Calculated properties

## W3MoSi8 in C2/m, No. 12, at 2.5 GPa
PBEsol results
unit cell dimension a: 12.35 Å
unit-cell edge length b: 3.191 Å
c lattice constant: 8.432 Å
calculated density: 9.110 g/cm³
⟨dNN⟩: 2.589 Å
shortest W–neighbor distance in the first coordination shell: 2.600 Å

## AlAgO3 in Pm-3m
MACE-MPA-0 (machine-learned potential) results
remark: without LO-TO splitting
ω_max(Γ): 666 cm⁻¹

## cubic Laves phase yttrium dialuminide, on the lattice of LuAl2
WC results
remark: without LO-TO splitting
ω_max(Γ): 447 cm⁻¹

## PbTi2SnO6 in P4/mmm, at 6 GPa
mBJ results
theoretical energy gap: 1.6 eV

## Ga3B2P3Sb2 in R3m, No. 160, at 8 GPa
PET-OMAD-S (machine-learned potential) results
cell volume per atom: 18 Å³ per atom

## PbSb in Fm-3m, No. 225
PET-OMat-S (machine-learned potential) results
shear modulus (VRH average): 7.20 GPa
polycrystalline Young's modulus (Hill): 20.29 GPa
elastic tensor component C11: 78.92 GPa
elastic tensor component C12: 16.49 GPa
elastic tensor component C44: 0.86 GPa
polycrystalline Poisson's ratio ν (Hill average): 0.409

## NiAg in Cmmm, No. 65
CHGNet 0.3.0 (machine-learned potential) results
cell volume per atom: 15 Å³ per atom

## MnPtNi6 in Fm-3m
SevenNet-l3i5 (machine-learned potential) results
cell volume per atom: 12 Å³ per atom

## RuOS in Cmmm
MACE-MPA-0 (machine-learned potential) results
remark: doubtful: it relaxed to a cell whose proportions differ from the given one's by over 8%
softest optical mode frequency at q = 0 (negative if unstable): -106.4 cm⁻¹

## SnGeTe2 in R-3m, No. 166, +1.6% biaxial strain in the (0001) plane, other dimensions held
r2SCAN results
strain energy per atom: 4.767 meV/atom
average in-plane normal stress (+ tensile, − compressive): 1.664 GPa

## In2GaAlAs4 in R3m, No. 160
PBEsol results
enthalpy of formation: -0.3 eV per atom

## 1T-titanium diselenide
rVV10 results
density of states N(E) averaged over approximately EF ± 0.2 eV: 0.298 states/eV per atom
Fermi-surface average of vF: 3.465 10⁵ m/s

## BaPd2Sb2 in P4/mmm, on the lattice of BaPd2As2
r2SCAN results
density of states N(E) averaged over approximately EF ± 0.2 eV: 0.273 states/eV per atom

## MgSnZn2O4 in C2/m, at 8 GPa
r2SCAN results
theoretical minimum direct energy gap: 1.243 eV

## CsKCdSe2 in P-4m2, No. 115
vdW-DF-C09 results
elastic tensor component C33: 50.15 GPa
elastic tensor component C44: 4.00 GPa
polycrystalline Poisson's ratio ν (Hill average): 0.383
longitudinal wave velocity of the polycrystalline aggregate: 2.940 km/s
transverse elastic wave velocity in the polycrystal: 1.282 km/s
ΘD (elastic): 132.3 K

## Hf2TiSiO8 in I-4m2, No. 119, -1.2% uniaxial strain along [110]
PBEsol results
cell volume per atom: 11 Å³ per atom

## NiGaAlO4 in Imma, No. 74
PBE+U results
unit cell dimension a: 5.802 Å
unit-cell edge length b: 6.026 Å
c lattice constant: 8.197 Å

## WMo3Se6Te2 in P3m1, No. 156, +1% uniaxial strain along [1-100]
rev-vdW-DF2 results
⟨ε⊥⟩: -0.203 %

## NaMnO2 in C2/m, on the lattice of NaNiO2
HSE06 results
magnetization M: 1.0 Bohr magnetons per atom

## Ti3Mn3InSb in Amm2, No. 38, +1.6% biaxial strain in the (001) plane
PBEsol results
remark: doubtful
distance from Ti to its farthest first-shell neighbor: 3.169 Å
strain along the (001) plane normal: -1.133 %

## Sn2GeSeTe2 in P3m1, No. 156, +4.5% shear strain between [1-100] and [0001]
PBE results
strain energy per atom: 4.279 meV/atom
τ_shear: 1.028 GPa

## corundum-type Mg4Ta2O9 in P-3c1, No. 165
r2SCAN results
remark: doubtful: it includes the strain energy of another functional's geometry
enthalpy of formation: -3.1 eV per atom

## Al2NP in P3m1, No. 156, +2.4% biaxial strain in the (10-10) plane
LDA results
strain energy per atom: 11.93 meV/atom
average in-plane normal stress (+ tensile, − compressive): 5.447 GPa

## Cs2Ge2Cl5Br in Cmmm, No. 65
PBEsol results
calculated density: 3.807 g/cm³
⟨dNN⟩: 2.832 Å
unit cell dimension a: 10.43 Å
unit-cell edge length b: 10.69 Å
c lattice constant: 5.229 Å
average distance from the Ge site to its 6 nearest neighbors: 2.632 Å